Computed values

CuMn2Sb3 [P-4m2] was studied in r2SCAN, where its ratio of absorption cross-section to particle volume for a small sphere suspended in water at wavelengths of 400 to 700 nm equals 12 μm²/μm³ and its ratio of absorption cross-section to particle volume for a small sphere suspended in water at wavelengths of 700 to 1350 nm equals 4.2 μm²/μm³.

Within r²SCAN+U+rVV10 shifted to the HSE06 gap, CoMgCl4 [P2/m] is found to have a n_∞ of 1.79, an optical permittivity ε_opt of 3.19, a real part of the complex refractive index at 589 nm of 1.81, a long-wavelength birefringence of 0.044, a Δn at 589 nm of 0.048 and a V_d of 42.

Within r²SCAN+rVV10, PbY2Br2 [R-3m] is found to have a hole effective mass in the ab plane of 0.51 m0 and an effective hole mass along the crystallographic c axis of 10 m0.

La4N3S [R-3m] was studied in r2SCAN, where its ε_2^inter(3 eV) equals 4.3 and its ε_2^inter(5 eV) equals 6.4.

rhombohedral Sn2K2O3 was studied in r²SCAN shifted to the HSE06 gap, where its n_∞ equals 2.13, its optical permittivity ε_opt equals 4.52, its real part of the complex refractive index at 589 nm equals 2.36, its long-wavelength birefringence equals 0.181, its Δn at 589 nm equals 0.334 and its photon energy at which the direct absorption coefficient reaches 1 μm⁻¹ equals 1.75 eV.

Within r2SCAN, Ba2Au3In4Sb [P-4m2] is found to have a N(E_F) with SOC of 0.40 per eV per atom.

Within r²SCAN+U, MnNi3Na4O8 [C2/m] is found to have an effective density of states in the valence band at 300 K of 1.4e+20 per cm³, a VB1–VB2 splitting in the spin channel of the VBM of 0.07 eV and a magnitude of the VBM offset between spin channels of 0.05 eV.

Within r2SCAN, Mg2Pd5GaSi2 [P4/mbm] is found to have a ⟨V_Bader⟩(Mg) of 6.1 Å3, a ⟨V_Bader⟩(Pd) of 20.8 Å3, a ⟨V_Bader⟩(Ga) of 13.9 Å3 and a ⟨V_Bader⟩(Si) of 12.8 Å3.

CrRh5Pt6 [Immm] was studied in r2SCAN, where its ρλ figure of merit along the worst transport axis equals 6.93 ×10⁻¹⁶ Ω m² and its current spin polarization equals -44 %.

CoY2La2 [C2/m] was studied in r2SCAN, where its average Co spin magnetic moment within the atomic sphere equals 0.11 Bohr magnetons.

Within r²SCAN+rVV10, In2CaSr2As4 [C2/m] is found to have an electron density-of-states effective mass of 0.53 m0, a conduction band effective density of states N_c at 300 K of 9.8e+18 per cm³, an energy separation between the two lowest conduction bands of 0.73 eV, a hole effective mass of 0.58 m0, a hole DOS effective mass of 1.1 m0 and an effective density of states in the valence band at 300 K of 2.8e+19 per cm³.

Au2Pd3La [P6/mmm] was studied in r2SCAN, where its width of the hyperbolic frequency range equals 0.00 eV and its interband ε_2 averaged over 800–2500 nm equals 29.

Ga2La3Ge4 [C2/m] was studied in r2SCAN, where its cell volume per atom equals 23.8 A^3/atom.

Ca4Se3S [P4/mmm] was studied in r²SCAN+rVV10, where its elastic stiffness constant C11 equals 105 GPa, its elastic stiffness constant C12 equals 42.4 GPa, its elastic stiffness constant C13 equals 20.0 GPa, its elastic stiffness constant C33 equals 128 GPa, its elastic stiffness constant C44 equals 31.1 GPa and its elastic stiffness constant C66 equals 53.7 GPa.

Within r2SCAN, AlAu3Ca2 [Cm] is found to have a g(E_F) of 0.50 per eV per atom.

Within r2SCAN, Ga4Ag5 [Immm] is found to have a real part of the relative permittivity at 633 nm of -27 and an imaginary relative permittivity (2nk) at 633 nm of 20.

CsRb2At3 [P-3m1] was studied in r²SCAN+rVV10, where its ab-plane effective electron mass equals 0.30 m0 and its electron effective mass along the c axis equals 0.29 m0.

Al3MgY2 [P6_3/mmc] was studied in r2SCAN, where its ratio of absorption cross-section to particle volume for a small sphere suspended in water at wavelengths of 400 to 700 nm equals 13 μm²/μm³ and its ratio of absorption cross-section to particle volume for a small sphere suspended in water at wavelengths of 700 to 1350 nm equals 5.3 μm²/μm³.

Within r²SCAN shifted to the HSE06 gap, Li3InB2O6 [P2_1/c] is found to have a n_∞ of 1.67, an optical permittivity ε_opt of 2.79, a real part of the complex refractive index at 589 nm of 1.69, a long-wavelength birefringence of 0.057, a Δn at 589 nm of 0.060 and a V_d of 58.

Within r2SCAN, SnGa6Zn3 [Cmc2_1] is found to have a V_zz(Sn) of -10.8 ×10²¹ V/m² and a Sn quadrupolar asymmetry parameter η_Q of 0.75.

Ba5Te4Se [Immm] was studied in r²SCAN+rVV10, where its electron mass parallel to the b-axis equals 0.37 m0, its m_e*[100] equals 0.41 m0 and its electron effective mass along the c axis equals 0.50 m0.

Within r2SCAN, Hf2V3W [R-3m] is found to have a g(E_F) of 1.49 per eV per atom.

RbCr3O8 [C2/m] was studied in r²SCAN+U, where its highest spin moment in any atom-centred sphere equals 2.30 Bohr magnetons.

calcium gallogermanate (Ca3Ga2Ge4O14) [C2] was studied in r2SCAN, where its shear modulus G equals 43.1 GPa, its modulus of elasticity equals 115 GPa, its Poisson's ratio σ equals 0.34, its crystal density equals 4.57 g/cm3, its inverse volume compressibility equals 116 GPa and its universal anisotropic index equals 0.60.